Computed values

r2SCAN+D3(BJ) run on orthorhombic In3Ga3As4Sb2 (Pmm2), silicon at the antimony position (next to 4 In), substituted fraction x = 1/4 finished: substitution energy = 0.9 eV
r²SCAN run on UCoAl (P-62m), (10-10) surface, 22.3 Å film (remark: doubtful) finished: net moment = 0.6 μB/atom
BEEF-vdW run on K2VBr6 (Fm-3m) finished: density of states within about 0.2 eV of the Fermi level = 0.724 states/eV per atom, spin polarisation near the Fermi level = 99.99 %, largest spin moment on one atom = 1.131 μB
GGA-PBEsol run on orthorhombic strontium hafnate (Cmcm), rhenium at the strontium position (8-fold site), substituted fraction x = 1/8 finished: lattice constant a = 7.984 Å, lattice constant b = 8.141 Å, lattice constant c = 8.165 Å
GGA-PBEsol run on ScIn (P4/mmm), neutral In vacancy, 32-atom cell, Sc-rich finished: defect formation energy = 1.2 eV
sX-LDA run on trigonal Zr3PdAl3Ge2 (P31m), silicon at the germanium position, substituted fraction x = 1/6 finished: density of states within about 0.4 eV of the Fermi level = 0.549 states/eV per atom
B3PW91 run on trigonal TiSn3S6Se2 (P-3m1), neutral vacancy on the selenium sublattice, supercell of 36 atoms (remark: doubtful: the cells may differ in a second way, such as a distortion that only some of them made, so their differences needn't come from the stated change) finished: theoretical widest gap near the Fermi level = 1.388 eV, theoretical gap between filled and empty levels = 1.388 eV
r2SCAN+D3(BJ) run on trigonal Na2H6PtO6 (P-3), two-dimensional structure, 2-layer-thick film finished: ionization energy = 5.0 eV
N12-SX run on Sr2Al3Sn (R-3m), Na substituting for Sr, 1 in 8 finished: density of states within about 0.4 eV of the Fermi level = 0.342 states/eV per atom
r2SCAN+rVV10 run on cubic Fe3As (Pm-3m), (111)-oriented surface, 8.3 Å thick film finished: net moment = 2.1 μB/atom
HSE run on tetragonal MoRu3Al2 (P4/mmm), (110)-oriented surface, 8.4 Å thick film finished: work function = 4.8 eV
DFT-LDA run on NbPt2, slab model of the (110) surface, ≈10-Å-thick layer finished: density of states within about 0.2 eV of the Fermi level = 0.620 states/eV per atom
HSE run on hexagonal W3MoSe2Te6 (P-6m2), neutral tellurium-on-selenium antisite defect, relative to the pure elements, supercell of 36 atoms (remark: doubtful: it includes the strain energy of another functional's geometry) finished: defect formation energy = 0.6 eV
HSE run on rhombohedral Mn2HfSnO6 (R3), indium at the manganese position (6-fold site), substituted fraction x = 1/8 (remark: doubtful: it includes the strain energy of another functional's geometry) finished: substitution energy = 3.2 eV
HSE run on rhombohedral BaLa2Pt (R-3m), (11-20)-oriented surface, 8.4 Å thick film finished: work function = 2.6 eV
SOGGA run on hexagonal ScGaAl (P-6m2), tungsten at the scandium position, substituted fraction x = 1/12 (remark: doubtful) finished: substitution energy = 2.9 eV